Simulation summary

LAK on r²SCAN geometries gives an O atom (bonded to 3 In and 1 Ga; 2.77 Å from the defect) at an O vacancy holding one H (charge -1; as H on metal; the missing O was bonded to 2 In and 1 Ga; nearest metals Zn at 1.5 Å, In at 1.9 Å, Zn at 2.1 Å, Zn at 2.6 Å and Ga at 3.0 Å) in non-crystalline InGaZnO4 formed by cooling at 270 kelvin per picosecond (remark: such values missed their lab check; a learned potential made the glass; metals trap two of the electrons, and in HSE06 such forms are almost never as stable as charge +1; includes a lasting rearrangement of the glass) a ¹⁷O NMR quadrupolar coupling parameter C_Q of -1.60 MHz.